At the r2SCAN+U shifted to the HSE06 gap level, Ni₃OF₅ (P1, no. 1) shows a refractive index at long wavelengths of 1.68, an electronic permittivity of 2.83, a refractive index at 589 nm of 1.74, a birefringence at long wavelengths of 0.048, a birefringence at 589 nm of 0.055 and a Abbe number of 14. According to r2SCAN shifted to the HSE06 gap, orthorhombic bismuth titanate (Aea2, no. 41) has a refractive index at long wavelengths of 2.37, an electronic permittivity of 5.62, a refractive index at 589 nm of 2.46, a birefringence at long wavelengths of 0.041, a birefringence at 589 nm of 0.052 and a Abbe number of 22. As measured, Bi4Ti3O12 (phase not stated) has a refractive index of 2.6725 (at 589 nm). At the r2SCAN+rVV10 shifted to the HSE06 gap level, C₁₅H₂₄CrN₃ (R3, no. 146) shows a refractive index at long wavelengths of 1.70, an electronic permittivity of 2.88, a refractive index at 589 nm of 1.73, a birefringence at long wavelengths of 0.035, a birefringence at 589 nm of 0.039 and a Abbe number of 35. According to r2SCAN+rVV10 shifted to the HSE06 gap, K₄Ac₃NpS₈ (R3̄m, no. 166) has a refractive index at long wavelengths of 2.10, an electronic permittivity of 4.41, a refractive index at 589 nm of 2.23, a birefringence at long wavelengths of 0.144, a birefringence at 589 nm of 0.230 and an onset of direct absorption at 1 per μm of 2.38 eV. According to r2SCAN+rVV10 shifted to the HSE06 gap, ordered W₀.₇₅Mo₀.₂₅Te₂ (P6̄m2, no. 187) has a refractive index at long wavelengths of 3.80, an electronic permittivity of 14.4, a refractive index at 589 nm of 4.60, a birefringence at long wavelengths of 0.755, a birefringence at 589 nm of 1.106 and an onset of direct absorption at 1 per μm of 1.38 eV. At the r2SCAN+rVV10 shifted to the HSE06 gap level, Rb2Cd2PdBr8 (C2/m) shows a refractive index at long wavelengths of 1.97, an electronic permittivity of 3.88, a refractive index at 589 nm of 2.05, a birefringence at long wavelengths of 0.179, a birefringence at 589 nm of 0.231 and a Abbe number of 15. At the r2SCAN+U shifted to the HSE06 gap level, KTlUCl₆ (P3̄1c, no. 163) shows a refractive index at long wavelengths of 1.69, an electronic permittivity of 2.86, a refractive index at 589 nm of 1.72, a birefringence at long wavelengths of 0.023, a birefringence at 589 nm of 0.026 and a Abbe number of 30. At the r2SCAN+U+rVV10 shifted to the HSE06 gap level, BaFeBr₄ (I4₁22, no. 98) shows a refractive index at long wavelengths of 1.76, an electronic permittivity of 3.09, a refractive index at 589 nm of 1.79, a birefringence at long wavelengths of 0.046, a birefringence at 589 nm of 0.052 and a Abbe number of 28. At the r2SCAN+rVV10 shifted to the HSE06 gap level, RbCa₂NpBr₈ (P2/m, no. 10) shows a refractive index at long wavelengths of 1.72, an electronic permittivity of 2.96, a refractive index at 589 nm of 1.75, a birefringence at long wavelengths of 0.036, a birefringence at 589 nm of 0.041 and a Abbe number of 38. At the r2SCAN shifted to the HSE06 gap level, Na4In3AlS8 (R-3m) shows a refractive index at long wavelengths of 2.31, an electronic permittivity of 5.35, a refractive index at 589 nm of 2.42, a birefringence at long wavelengths of 0.111, a birefringence at 589 nm of 0.137 and a Abbe number of 17. At the r2SCAN shifted to the HSE06 gap level, Cu₃Mg₂SbO₆ (R3̄c, no. 167) shows a refractive index at long wavelengths of 2.09, an electronic permittivity of 4.38, a refractive index at 589 nm of 2.19, a birefringence at long wavelengths of 0.190, a birefringence at 589 nm of 0.250 and an onset of direct absorption at 1 per μm of 3.50 eV. At the r2SCAN shifted to the HSE06 gap level, YSbO3 (R3m) shows a refractive index at long wavelengths of 1.93, an electronic permittivity of 3.72, a refractive index at 589 nm of 1.98, a birefringence at long wavelengths of 0.053, a birefringence at 589 nm of 0.064 and a Abbe number of 27. According to r2SCAN+rVV10 shifted to the HSE06 gap, C₁₆H₁₄N₂O₄S (P1̄, no. 2) has a refractive index at long wavelengths of 1.78, an electronic permittivity of 3.16, a refractive index at 589 nm of 1.83, a birefringence at long wavelengths of 0.363, a birefringence at 589 nm of 0.413 and a Abbe number of 20. At the r2SCAN shifted to the HSE06 gap level, K₃Tl₃PbO₈ (R3̄m, no. 166) shows a refractive index at long wavelengths of 2.05, an electronic permittivity of 4.20, a refractive index at 589 nm of 2.16, a birefringence at long wavelengths of 0.147, a birefringence at 589 nm of 0.172 and an onset of direct absorption at 1 per μm of 2.85 eV. At the r2SCAN shifted to the HSE06 gap level, Ti₃Au₄Sn₄ (I4̄2m, no. 121) shows a refractive index at long wavelengths of 4.71, an electronic permittivity of 22.2, a refractive index at 589 nm of 3.67, a birefringence at long wavelengths of 0.037, a birefringence at 589 nm of 0.605 and an onset of direct absorption at 1 per μm of 1.14 eV. At the r2SCAN+U shifted to the HSE06 gap level, Na₂CdNiF₆ (P2₁/c, no. 14) shows a refractive index at long wavelengths of 1.48, an electronic permittivity of 2.18, a refractive index at 589 nm of 1.49, a birefringence at long wavelengths of 0.002, a birefringence at 589 nm of 0.002 and a Abbe number of 68. According to r2SCAN+rVV10 shifted to the HSE06 gap, C16H12BClN2 (P21) has a refractive index at long wavelengths of 1.94, an electronic permittivity of 3.78, a refractive index at 589 nm of 2.06, a birefringence at long wavelengths of 0.330, a birefringence at 589 nm of 0.392 and an onset of direct absorption at 1 per μm of 3.09 eV. At the r2SCAN shifted to the HSE06 gap level, BaSF6 (C2) shows a refractive index at long wavelengths of 1.58, an electronic permittivity of 2.49, a refractive index at 589 nm of 1.60, a birefringence at long wavelengths of 0.112, a birefringence at 589 nm of 0.123 and a Abbe number of 49. According to r2SCAN+rVV10 shifted to the HSE06 gap, RbKSiTeS₂ (C2/m, no. 12) has a refractive index at long wavelengths of 1.99, an electronic permittivity of 3.96, a refractive index at 589 nm of 2.07, a birefringence at long wavelengths of 0.197, a birefringence at 589 nm of 0.248 and a Abbe number of 17. According to r2SCAN+rVV10 shifted to the HSE06 gap, K₂HgPo (Fm3̄m, no. 225) has a refractive index at long wavelengths of 2.65, an electronic permittivity of 7.02, a refractive index at 589 nm of 3.41, an onset of direct absorption at 1 per μm of 2.15 eV, a calculated onset above band gap of 0.14 eV and an onset of direct absorption at 10 per μm of 2.45 eV. At the r2SCAN+rVV10 shifted to the HSE06 gap level, Cs2AsS5 (P-1) shows a refractive index at long wavelengths of 2.09, an electronic permittivity of 4.36, a refractive index at 589 nm of 2.20, a birefringence at long wavelengths of 0.191, a birefringence at 589 nm of 0.226 and a Abbe number of 11. According to r2SCAN+rVV10 shifted to the HSE06 gap, Tl₂NdPmSe₄ (P2/m, no. 10) has a refractive index at long wavelengths of 2.73, an electronic permittivity of 7.47, a refractive index at 589 nm of 3.00, a birefringence at long wavelengths of 0.043, a birefringence at 589 nm of 0.055 and an onset of direct absorption at 1 per μm of 2.65 eV. At the r2SCAN shifted to the HSE06 gap level, Cs₂Cr₄O₁₃ (P2₁/c, no. 14) shows a refractive index at long wavelengths of 1.94, an electronic permittivity of 3.76, a refractive index at 589 nm of 2.02, a birefringence at long wavelengths of 0.045, a birefringence at 589 nm of 0.048 and a Abbe number of 16. According to r2SCAN+rVV10 shifted to the HSE06 gap, Cd(SeH)Br (C2/m, no. 12) has a refractive index at long wavelengths of 1.99, an electronic permittivity of 3.97, a refractive index at 589 nm of 2.07, a birefringence at long wavelengths of 0.096, a birefringence at 589 nm of 0.146 and a Abbe number of 16.